Computed values

gas-phase reaction Al2(N(CH3)2)6 → 2 Al(N(CH3)2)3 | PBE0-D3(BJ) (remark: not checked against measurements) | dissociation enthalpy ΔH_diss at 298 K 201.2 kJ mol⁻¹ | reaction entropy ΔS at T = 298 K and p = 1 bar 207 J/(mol K)
dissociation of adsorbed CH₂NH into adsorbed CH₂N and an adsorbed H atom on Ni-terminated δ-Ni₂Si(100) (axes b < a < c) | r2SCAN+rVV10//rev-vdW-DF2 (remark: not checked against measurements) | reaction energy with each species adsorbed separately 0.33 eV
clean a-InGaZnO₄ slab, surface In atom (bonded to 4 O, and to Cl of the adsorbate; 1.2 Å below the adsorbate-free surface's top heavy atom) beside intact adsorbed TiCl4, coverage 0.86 per nm² | r2SCAN ΔSCF on r2SCAN+rVV10 geometries (remark: its lab check passed, but had no case like this; one small patch, and a learned potential made the glass) | XPS chemical shift of In 3d5/2 from the substrate component 0.35 eV | In 3d5/2 initial-state shift vs. the substrate line 0.32 eV | final-state relaxation term in BE(In 3d5/2) − BE(substrate In 3d5/2) 0.03 eV
baddeleyite-type HfO₂, Ni_Hf, net spin 1 μB at charge +1 and 2 μB at charge 0 | HSE06 (remark: the same atoms are lower as another defect; the spin is unsure; the carrier changes its orbital on the way; the host also self-traps holes; from an extrapolated curve; such barriers missed their lab check, and real ones can be far lower) | hole capture barrier Eb (classical, CCD, initial charge state q = 0) 0.05 eV
Si(111) with every top Si atom bearing a single H, etch step (*Si)2Si(OH)2 + H2O(g) + NH3(g) → (*Si)Si(OH)3 + *SiH + NH3(g) (H2O breaking the Si-Si back bond, with NH3 as the proton's relay; once the site has reacted with 1 H2O), 1.15 nm² cell | rev-vdW-DF2//r2SCAN+rVV10 (remark: r2SCAN+rVV10 missed its lab check on barriers; a higher saddle may lie on the way) | activation barrier relative to the adsorbed state 1.13 eV | energy of the TS referenced to the separated reactants 0.16 eV | energy barrier of the back reaction from the adsorbed products 1.41 eV
gas-phase ion-pair formation e⁻ + i-Si4H10 → SiH(SiH3)2⁻ + SiH3⁺ + e⁻ | B2GP-PLYP-D3(BJ)//ωB97X-D3(BJ) (remark: not checked against measurements) | thermochemical reaction threshold ΔE(0 K) 9.09 eV
polar Pca2₁ phase of HfO₂ with 6.25 cat.% Gd and 6.25 cat.% Nb, stress-free, one quasi-random Hf28Gd2Nb2O64 cell, single domain, axis 1 the long one and 3 along the polarization as counted from fluorite | PBEsol (remark: not checked against measurements) | C11 370 GPa | C22 386 GPa | C33 373 GPa | C23 128 GPa | C13 114 GPa | C12 146 GPa
Ru(0001)/amorphous SiO₂/Ru(0001) structure with its oxygen content raised by 1.1 atoms per nm², interface 2 | r²SCAN (remark: one small model of the interface) | density per area of Ru–O bonds joining the electrode to the oxide 8.4 per nm² | average length of interfacial Ru-O bonds between electrode and oxide 2.24 Å | density per area of Ru–Si bonds joining the electrode to the oxide 1.1 per nm² | average length of interfacial Ru-Si bonds between electrode and oxide 2.34 Å
Ir(111)-(2×2)-O (θ = 1/4, fcc sites), C atom (in C4H10AlO; bonded to 3 H and Al) of reacted AlMe2(OiPr) (split into C4H10AlO (on Ir and O) and CH3 (on O)), coverage 0.98 per nm² | r2SCAN+rVV10 (remark: other products may be lower) | interatomic distance between bonded C and H atoms 1.09 Å | interatomic distance between bonded C and Al atoms 1.95 Å | vertical distance above the highest heavy atom of the adsorbate-free surface 2.6 Å
F on O's site in amorphous In-Ga oxide (In:Ga = 1:1) | HSE06 (relaxed in HSE06) (remark: a learned potential made the glass; not checked against measurements; some sites trap no further electrons; some of its traps are shallow in r2SCAN, and may ionise in a larger cell) | standard deviation of the ε(+1/-1) transition level across defect sites 0.31 eV
gas-phase dissociative ionization e⁻ + BMe(OEt) → B(OEt)⁺ + CH3 + 2 e⁻ | ωB97M-V//ωB97X-D3(BJ) (remark: not checked against measurements) | thermochemical reaction threshold ΔE(0 K) 11.11 eV
In-Ga-O in the amorphous phase (In:Ga at. ratio 3:1), O atom (bonded to 4 In; 3.22 Å from the defect) at an O vacancy holding one H (charge -1; as H on metal; the missing O was bonded to 3 In and 1 Ga; nearest metals Ga at 1.6 Å, In at 2.3 Å, In at 2.6 Å, In at 3.0 Å and In at 3.6 Å) | r²SCAN (remark: such values missed their lab check; a learned potential made the glass; it may ionize in a larger cell; metals trap two of the electrons, and in HSE06 such forms are almost never as stable as charge +1) | electric quadrupole coupling constant C_Q of the O-17 nucleus -2.32 MHz | η (EFG) 0.81
HfO₂ (monoclinic, (001) orientation) on SiO₂ (amorphous), O atom (bonded to 2 Hf at 1.89 to 2.03 Å with an angle of 113°; 4.5 Å from the defect's centre; 0.3 Å into the monoclinic HfO2 from the interface) at an O vacancy with added 2 H (charge 0; 0.3 Å into the amorphous SiO2 from the interface) in a stack | HSE06 ΔSCF (remark: atoms' shifts narrowly missed their lab check; one small model of the interface; atoms move off their sites) | O 1s core-level shift relative to the mean binding energy inside the defect-free monoclinic HfO₂ -0.67 eV
native oxide of tungsten, modeled as amorphous WO₃ with 4.1 OH per nm², reaction Hf(OiPr)4 → Hf(OiPr)3* + OiPr* (Hf(OiPr)4 = tetraisopropoxohafnium), 1.46 nm² cell, gas at 10 Pa | transition-state theory on ωB97M-V//r2SCAN+rVV10 (remark: r2SCAN+rVV10 missed its lab check on sticking probabilities; one patch of a glass that a learned potential made; with estimated vibrations) | log10(k/s⁻¹) from the adsorbed state at 250 °C 2.5
Ga-Zn-O in the amorphous phase (Ga:Zn at. ratio 1:2), H atom (of a hydroxyl; nearest O at 1.010 and 1.58 Å; its O has Ga at 1.85 Å (which has 4 O), Zn at 1.97 Å (4 O)) at interstitial H (charge -1; as a hydroxyl; nearest metals Zn at 2.4 Å, Ga at 2.4 Å, Zn at 2.4 Å, Zn at 2.7 Å and Zn at 2.7 Å) | HSE06 on r2SCAN geometries (remark: such values missed their lab check, which had only other elements; a learned potential made the glass; metals trap two of the electrons, and in HSE06 such forms are almost never as stable as charge +1) | ²H quadrupolar coupling constant (C_Q) 0.165 MHz | η (EFG) 0.10
layered hexagonal GaN (constrained planar) with 16.7% of the cations replaced by Sc in complete columns along the c axis, stress-free, Ga40Sc8N48 cell | PBEsol (remark: the same calculation in HSE06 missed its lab check) | calculated energy gap (counting any defect levels) 1.5 eV